crystal	case	functional	remark	result
amorphous HfO2 with 6.7 OH per 100 Å² of surface	reaction Hf(NMe2)4 → HfC8H24N4(H)* (in which the surface's O-H bond parts, with what it took from the surface in brackets; Hf(NMe2)4 = tetrakis(dimethylamido)hafnium) at a full inhibitor layer of 1,2-ethanedithiol (bound by ethanedithiol + OH* → C2H5S2* + H2O; 3.3 per nm²), slab cell with a surface area of 1.19 nm²	ωB97M-V//r²SCAN+rVV10	not checked against measurements; one patch of a glass that a learned potential made; other bonds change too	ΔE, separated reactants → adsorbed products -1.32 eV
bare TiN(100)	MoO2Cl2 adsorbed on a full inhibitor layer of isopropanol (bound by iPrOH → C3H7O* + ½ H2; 5.0 per nm²), less one molecule per cell,, 1.78 nm² cell	r²SCAN+rVV10	not checked against measurements; it binds more strongly between the inhibitors	E_ads of the molecule (negative = bound) -2.02 eV
Si(100) (2×1) reconstructed surface with every dimer atom capped by one H	reaction Si-H* + Hf(OiPr)4 → Si-Hf(OiPr)3* + iPrOH (Hf(OiPr)4 = tetraisopropoxohafnium), 2.36 nm² slab cell, gas phase at 10 Pa	transition-state theory on ωB97M-V//r²SCAN+rVV10	r2SCAN+rVV10 missed its lab check on sticking probabilities; with estimated vibrations	log k (base 10, k in s⁻¹) for the surface reaction from the adsorbed state at 250 °C 0.3
clean Ru(0001) surface	tricarbonyl(trimethylenemethane)ruthenium adsorbed on a full inhibitor layer of imidazole (bound by imidazole → C3H3N2* + ½ H2; 4.4 per nm²), 1.57 nm² slab cell, gas phase at 10 Pa	transition-state theory on r²SCAN+rVV10	not checked against measurements; with estimated vibrations	base-10 logarithm of the equilibrium fractional coverage of the intact adsorbate at 250 °C, without reactions -8.3
bare Pt(111)	reaction C5H14NSi* → CH2* + C4H12NSi* at a full inhibitor layer of (dimethylamino)trimethylsilane (bound by SiMe3(NMe2) → SiC5H14N* + ½ H2; 1.8 per nm²), 1.67 nm² cell	transition-state theory on rev-vdW-DF2//r²SCAN+rVV10	r2SCAN+rVV10 missed its lab check on layers' densities and losses; faster ways of decomposing weren't searched; the product can fall back, so it assumes a further step that takes 1 s; the products may lie far above their lowest places; with estimated vibrations	log10 of the site-normalized net reaction rate in s⁻¹ at 150 °C, with competing channels neglected 0.0; log10 of the site-normalized net reaction rate in s⁻¹ at 250 °C, with competing channels neglected -0.1; log10 of the site-normalized net reaction rate in s⁻¹ at 350 °C, with competing channels neglected -0.2; log10 of the site-normalized net reaction rate in s⁻¹ at 450 °C, with competing channels neglected -0.2
clean Cu(111) surface	reaction AlHMe2 → AlMe2* + H* (AlHMe2 = hydridodimethylaluminium) at a full inhibitor layer of butanethiol (bound by BuSH → C4H9S* + ½ H2; 6.1 per nm²), less one molecule per cell,, 1.48 nm² slab cell, gas phase at 10 Pa	transition-state theory on r²SCAN+rVV10	not checked against measurements; assumes that the H is carried off; with estimated vibrations	log10 of the site-normalized net reaction rate in s⁻¹ at 150 °C, with competing channels neglected 4.5; log10 of the site-normalized net reaction rate in s⁻¹ at 250 °C, with competing channels neglected 4.5; log10 of the site-normalized net reaction rate in s⁻¹ at 350 °C, with competing channels neglected 4.4
4H-SiC(0001), with one OH on each top Si atom	bis(ethylbenzene)molybdenum adsorbed, 0.98 nm² cell	optB88-vdW//r²SCAN+rVV10	not checked against measurements; an electron probably moves on adsorption; on the hexagonally stacked one of this polytype's two terraces	E_ads of the molecule (negative = bound) -1.16 eV
amorphous SiO2 with 4.1 OH per 100 Å² of surface	reaction O-[C10H23Si]* + HfCp(NMe2)3 → O-Hf(C5H5)(NMe2)2* + [C10H23Si]NMe2 (HfCp(NMe2)3 = (cyclopentadienyl)tris(dimethylamido)hafnium) at a full inhibitor layer of (dimethylamino)dimethyl(octyl)silane (bound by SiMe2(nOct)(NMe2) + H* → SiC10H23* + C2H7N; 2.8 per nm²), less one molecule per cell,, 1.45 nm² slab cell, gas phase at 10 Pa	transition-state theory on ωB97M-V//r²SCAN+rVV10	not checked against measurements; one patch of a glass that a learned potential made; the reference layer relaxed to a lower form; the slab has a lower form; with estimated vibrations	log10 of the site-normalized net reaction rate in s⁻¹ at 150 °C, with competing channels neglected -26.2; log10 of the site-normalized net reaction rate in s⁻¹ at 250 °C, with competing channels neglected -22.4; log10 of the site-normalized net reaction rate in s⁻¹ at 350 °C, with competing channels neglected -19.7
clean W(110) surface	reaction C6H5S* + H2 → PhSH + H* at a full inhibitor layer of benzenethiol (bound by PhSH → C6H5S* + ½ H2; 2.0 per nm²), slab cell with a surface area of 1.48 nm²	optB88-vdW//r²SCAN+rVV10	r2SCAN+rVV10 missed its lab check on layers' densities and losses	ΔE, separated reactants → adsorbed products 1.08 eV; reaction energy between isolated reactants and isolated products 3.34 eV; ΔE_des (gaseous product) 2.26 eV
β-Si3N4(0001) functionalized with Si-H (6.0 nm⁻²) and NH (6.0 nm⁻²)	tetrakis(dimethylamido)hafnium adsorbed, slab cell with a surface area of 1.50 nm²	rev-vdW-DF2//r²SCAN+rVV10	not checked against measurements	E_ads of the molecule (negative = bound) -0.65 eV
(0001)-oriented hexagonal La2O3 with a hydroxyl-terminated surface carrying 10.0 OH sites per nm²	reaction O-H* + HfCp(NMe2)3 → O-Hf(C5H5)(NMe2)2* + HNMe2 (HfCp(NMe2)3 = (cyclopentadienyl)tris(dimethylamido)hafnium), slab cell with a surface area of 1.20 nm²	optB88-vdW//r²SCAN+rVV10	not checked against measurements; the slab has a lower form; the surface has many forms, and lower ones may exist	ΔE, separated reactants → adsorbed products -1.94 eV; reaction energy between isolated reactants and isolated products -1.79 eV; ΔE_des (gaseous product) 0.15 eV
Ge(100) (2×1) reconstructed surface with every dimer atom capped by one H	reaction PH2(tBu) → PH(tBu)* + H* (PH2(tBu) = (tert-butyl)phosphine), slab cell with a surface area of 1.28 nm²	r²SCAN+rVV10	this method missed its lab check on barriers	Ea from the adsorbed state 1.05 eV; saddle-point energy relative to the isolated reactants 0.70 eV